When the Al 2p core level of θ-CuAl2 (space group I4/mcm) (reference: aluminium, in space group 225) is calculated with r2SCAN, the core-level binding energy referenced to the Fermi level is 72.61 eV, the shift in binding energy is -0.09 eV, the ΔBE (initial-state contribution) is -0.13 eV and the screening contribution to the core-level shift is 0.04 eV.
We ran r2SCAN on the Bi 4f photoelectron line of rhombohedral BiGd6O12 (space group #148) (reference: bismuth, in space group 166) and found that its core-level binding energy referenced to the Fermi level is 156.40 eV, its shift in binding energy is -0.60 eV, its ΔBE (initial-state contribution) is -1.40 eV and its screening contribution to the core-level shift is 0.80 eV.
We ran HSE06 on the Al 2p3/2 core level of Sc2AlSi2 (space group P4/mbm) and found that its core-level binding energy referenced to the Fermi level is 73.22 eV.
We ran r2SCAN on the Pt 4f photoelectron line of orthorhombic PtMo (space group #51) (reference: platinum, in space group 225) and found that its core-level binding energy referenced to the Fermi level is 72.35 eV, its shift in binding energy is 1.28 eV, its ΔBE (initial-state contribution) is 0.91 eV and its screening contribution to the core-level shift is 0.37 eV.
When the Mo 3d5/2 photoelectron line of body-centered cubic Mo is calculated with HSE06, the core-level binding energy referenced to the Fermi level is 227.05 eV.
When the Fe 2p core level of Heusler Co2FeGe (space group Fm-3m) (reference: LaFePO, in space group 129) is calculated with r2SCAN, the core-level binding energy referenced to the Fermi level is 707.87 eV, the shift in binding energy is 1.07 eV, the ΔBE (initial-state contribution) is 1.25 eV and the screening contribution to the core-level shift is -0.18 eV.
We ran r2SCAN on the Ge 3d photoelectron line of tetragonal AlBaGeF (space group #129) (reference: germanium, in space group 227) and found that its core-level binding energy referenced to the Fermi level is 28.17 eV, its shift in binding energy is -1.19 eV, its ΔBE (initial-state contribution) is -1.06 eV and its screening contribution to the core-level shift is -0.12 eV.
We ran r2SCAN on the Pt 4f photoelectron line of rhombohedral Pt2Te3 (space group #166) (reference: platinum, in space group 225) and found that its core-level binding energy referenced to the Fermi level is 72.15 eV, its shift in binding energy is 1.08 eV, its ΔBE (initial-state contribution) is 0.43 eV and its screening contribution to the core-level shift is 0.65 eV.
When the Si 2p photoelectron line of epsilon-Cu15Si4 (reference: silicon, in space group 227) is calculated with r2SCAN, the core-level binding energy referenced to the Fermi level is 99.51 eV, the shift in binding energy is 0.72 eV, the ΔBE (initial-state contribution) is 1.07 eV and the screening contribution to the core-level shift is -0.35 eV.
We ran r2SCAN on the B 1s photoelectron line of orthorhombic CrB4 (space group #71) (reference: ZrB2, in space group 191) and found that its core-level binding energy referenced to the Fermi level is 187.69 eV, its shift in binding energy is -0.21 eV, its ΔBE (initial-state contribution) is -0.20 eV and its screening contribution to the core-level shift is -0.01 eV.
We ran r2SCAN on the Ti 2p core level of A15 Ti3Ir (space group Pm-3n) (reference: titanium, in space group 194) and found that its core-level binding energy referenced to the Fermi level is 453.42 eV, its shift in binding energy is -0.38 eV, its ΔBE (initial-state contribution) is -0.51 eV and its screening contribution to the core-level shift is 0.13 eV.
We ran r2SCAN on the In 3d photoelectron line of tetragonal In3Ir (space group #136) (reference: indium, in space group 139) and found that its core-level binding energy referenced to the Fermi level is 444.36 eV, its shift in binding energy is 0.46 eV, its ΔBE (initial-state contribution) is 0.33 eV and its screening contribution to the core-level shift is 0.13 eV.
We ran HSE06 on the Zr 3d5/2 photoelectron line of Zr2CS MAX phase and found that its core-level binding energy referenced to the Fermi level is 178.66 eV.
When the Hf 4f photoelectron line of tetragonal CuHfSiAs (space group #129) (reference: hafnium, in space group 194) is calculated with r2SCAN, the core-level binding energy referenced to the Fermi level is 14.83 eV, the shift in binding energy is 0.63 eV, the ΔBE (initial-state contribution) is 0.51 eV and the screening contribution to the core-level shift is 0.12 eV.
When the Y 3d core level of YAu2 (space group I4/mmm) (reference: yttrium, in space group 194) is calculated with r2SCAN, the core-level binding energy referenced to the Fermi level is 156.37 eV, the shift in binding energy is 0.57 eV, the ΔBE (initial-state contribution) is 0.13 eV and the screening contribution to the core-level shift is 0.44 eV.
We ran HSE06 on the Al 2p3/2 photoelectron line of monoclinic Al9Ir2 (space group #14) and found that its core-level binding energy referenced to the Fermi level is 72.81 eV.
When the Ge 3d photoelectron line of trigonal Al2SrGe2 (space group #164) (reference: germanium, in space group 227) is calculated with r2SCAN, the core-level binding energy referenced to the Fermi level is 28.54 eV, the shift in binding energy is -0.82 eV, the ΔBE (initial-state contribution) is -0.83 eV and the screening contribution to the core-level shift is 0.01 eV.
We ran r2SCAN on the Y 3d photoelectron line of tetragonal Rh2YGe2 (space group #139) (reference: yttrium, in space group 194) and found that its core-level binding energy referenced to the Fermi level is 156.51 eV, its shift in binding energy is 0.71 eV, its ΔBE (initial-state contribution) is 0.50 eV and its screening contribution to the core-level shift is 0.21 eV.
We ran r2SCAN on the S 2p photoelectron line of hexagonal TiS (space group #187) (reference: 2H-TaS2, in space group 194) and found that its core-level binding energy referenced to the Fermi level is 162.65 eV, its shift in binding energy is 1.84 eV, its ΔBE (initial-state contribution) is 1.58 eV and its screening contribution to the core-level shift is 0.25 eV.
We ran r²SCAN+U on the Ca 2p3/2 photoelectron line of monoclinic V4Mn3CaO12 (space group #12) (remark: The crystal has few states at the Fermi level, so the lifted electron may raise that level in the supercell, and the energy with it. In r2SCAN such crystals' lines lay up to 0.8 eV above those with the electron taken out) and found that its core-level binding energy referenced to the Fermi level is 348.08 eV.
When the C 1s photoelectron line of cubic Al2Ta3C (space group #213) (reference: graphite, in space group 194) is calculated with r2SCAN, the core-level binding energy referenced to the Fermi level is 282.50 eV, the shift in binding energy is -1.90 eV, the ΔBE (initial-state contribution) is -0.70 eV and the screening contribution to the core-level shift is -1.19 eV.
When the S 2p core level of famatinite Cu3SbS4 (space group I-42m) (reference: 2H-TaS2, in space group 194) is calculated with r2SCAN, the core-level binding energy referenced to the Fermi level is 161.92 eV, the shift in binding energy is 1.11 eV, the ΔBE (initial-state contribution) is 1.30 eV and the screening contribution to the core-level shift is -0.19 eV.
We ran r2SCAN on the Al 2p core level of AlTiN2 (space group P4/mmm) (reference: aluminium, in space group 225) and found that its core-level binding energy referenced to the Fermi level is 75.56 eV, its shift in binding energy is 2.86 eV, its ΔBE (initial-state contribution) is 1.86 eV and its screening contribution to the core-level shift is 1.00 eV.
We ran r2SCAN on the Ga 2p photoelectron line of tetragonal GaMnGe (space group #129) (reference: gallium, in space group 64) and found that its core-level binding energy referenced to the Fermi level is 1116.38 eV, its shift in binding energy is -0.02 eV, its ΔBE (initial-state contribution) is -0.07 eV and its screening contribution to the core-level shift is 0.04 eV.